Computed values

According to DFT-PBEsol, CdGa₂Se₂Te₂ in C2 has an average of the 4 shortest interatomic distances from the Cd site of 2.730 Å. According to r²SCAN+SOC, Cl₆GaIn₂Na in R3̄ has an average electron effective mass of 0.71 m0.